formula & space group & system & method & remark & result & expt. \\
\hline
SrCaGe & P$\bar{6}$2m & - & PET-MAD-S 1.6 (machine-learned potential) & - & formation energy from the elements -0.70 eV/atom & - \\
YSc$_2$Ni$_3$ & - & (110)-oriented slab, thickness ≈ 9 Å & HISS & - & work function φ 3.31 eV & - \\
Pd9ZnBi2 & P4/mmm & neutral Zn-on-Pd antisite (site 4 of 4), 24-atom cell, from the pure elements & HSE06 & doubtful: it includes the strain energy of another functional's geometry & formation energy -0.25 eV & - \\
Lu$_2$Zr$_2$O$_7$ & C2/m & - & PBEsol & - & hole conductivity effective mass (directional harmonic mean) 1.866 m0 & - \\
TaMnPt$_2$ (100) & I4/mmm & 3.9 Å thin film & HSE06 & - & work function φ 4.70 eV & - \\
BaZnOS (100) & Pca2$_1$ & 6.2 Å thin film & HSE06 & - & ionization potential (IP) 4.80 eV & - \\
SnGeO2 & P4/nmm & neutral H interstitial, 32-atom cell & optB88-vdW & - & calculated largest energy gap near the Fermi level 0.808 eV; calculated HOMO-LUMO gap 0.000 eV & - \\
InGaAlN$_3$ & Cc & - & PBEsol & - & incompressibility 174 GPa & - \\
Ni$_3$Ge & P6$_3$/mmc & neutral Ni-on-Ge antisite defect ($\mathrm{Ni_{Ge}}$), 24-atom supercell, Ni-rich conditions & TM & doubtful: it includes the strain energy of another functional's geometry & formation energy 0.41 eV & - \\
Au$_2$Cu$_3$AgIn$_8$ & P1 & - & r²SCAN+D3(BJ)-ATM & - & average DOS within approximately ±0.4 eV of the Fermi level 0.350 states/eV per atom & - \\
Ti4Mn3Pd & P4/mmm & - & r2SCAN & - & magnetic moment per atom 0.11 μB per atom & - \\
Fe3As & Pm-3m & - & PBEsol & - & average DOS within approximately ±0.2 eV of the Fermi level 1.447 states/eV per atom; average band velocity magnitude at E$_F$ 2.101 10⁵ m/s; spin polarisation of the electronic states near the Fermi level -26.87 %; isotropic shear modulus μ (Hill approximation) 21.68 GPa; Young's modulus (Voigt–Reuss–Hill average) 57.56 GPa; elastic constant C$_{11}$ 64.60 GPa & - \\
FeCu$_4$Pd$_4$ & I4/mmm & - & EAM (force field) & - & cell volume per atom 13.3 Å3/atom & - \\
Hf2SSe3 & - & Sb substituting for Se (site 1 of 3) in a sheet, 1 in 18 & r2SCAN & - & length of lattice vector a 3.733 Å; lattice constant b 6.468 Å; thickness between the outermost atoms 3.532 Å; mean dopant-site bond length (CN = 3) 2.904 Å; ΔA$_{atom}$/A$_{atom}$ -0.414 % & - \\
RuAsSe (001) & P2$_1$ & 8.5 Å thin film & r2SCAN & - & average nearest-neighbor distance ⟨d$_{NN}$⟩ 2.376 Å; vertical distance between the film's topmost and bottommost nuclei 6.684 Å; shortest interatomic contact 2.323 Å & - \\
CuAu-ordered CuInS$_2$ & P$\bar{4}$m2 & Li substituting for Cu ($\mathrm{Li_{Cu}}$), substituted fraction x = 1/8 & r²SCAN+SOC & doubtful: it includes the strain energy of another functional's geometry & ΔE$_{sub}$ -1.94 eV & - \\
ZrVCo & Imma & - & WC & - & average DOS within approximately ±0.4 eV of the Fermi level 1.144 states/eV per atom & - \\
PtAu$_3$ & P$\bar{6}$m2 & Co substituting for Pt ($\mathrm{Co_{Pt}}$), substituted fraction x = 1/9 & LDA & doubtful & average DOS within approximately ±0.4 eV of the Fermi level 0.502 states/eV per atom & - \\
K$_2$Pb$_2$Ge$_2$O$_7$ & P$\bar{3}$ & neutral vacancy on the O sublattice ($\mathrm{V_{O}}$) (2-fold site), cell size N$_{atoms}$ = 26 & HSE06 & - & average outward relaxation of the first-neighbor shell around the defect -0.460 Å; maximum host-atom displacement 0.460 Å & - \\
LaCrS$_3$ (001) & Pnma & 19.4 Å thin film & GAM & - & largest atomic spin magnetic moment 3.247 μB & - \\
CaZn$_2$GaAl (100) & I$\bar{4}$m2 & 6.1 Å thin film & PET-OMat-S (machine-learned potential) & - & surface energy γ 0.82 J/m² & - \\
ZnO & Pnma & - & PBEsol & - & calculated band gap E$_g$ 0.76 eV & ZnO (phase not stated): band gap = 3.37 eV (bulk literature value) \\
HfNb$_7$C$_6$Si$_2$ & P3m1 & P substituting for C ($\mathrm{P_{C}}$) (site 2 of 6), 4.17% P-doped & MGGAC & - & average DOS within approximately ±0.4 eV of the Fermi level 0.385 states/eV per atom & - \\
WMoIrAg & - & (001)-oriented slab, roughly 10 angstroms thick, using the ordered phase's crystallographic axes, outermost molybdenum atoms replaced by tantalum & PBEsol & - & average nearest-neighbor distance ⟨d$_{NN}$⟩ 2.716 Å; thickness between the outermost atoms 7.959 Å; nearest-neighbor distance between a substituted site and the rest of the film 2.704 Å & - \\